Computed values

Q: What does r2SCAN on HSE06 geometries give for Ca on Al's site next to Mg on Al's site in wurtzite AlN (space group P63mc) (charge 0, spin 1, about Cs symmetry, nucleus: N with 2 Al at 1.87 Å, 1 Mg at 2.06 Å and 1 Ca at 2.25 Å, 3.77 Å from the atom with the most spin) (remark: the ground state is unsure)?
A: The CQ(¹⁴N) is 5.17 MHz and the spin density integrated over the atom's Voronoi cell is 0.693 electrons.

Q: What does r2SCAN on HSE06 geometries give for the H interstitial neighboring O at the N position (H_{i}–O_{N}) in hexagonal boron nitride (at the measured lattice, charge +1, spin 1/2, about Cs symmetry, nucleus: N with 3 B at 1.46 Å, 1.81 Å from the atom with the most spin)?
A: The CQ(¹⁴N) is 0.99 MHz and the spin density integrated over the atom's Voronoi cell is 0.171 electrons.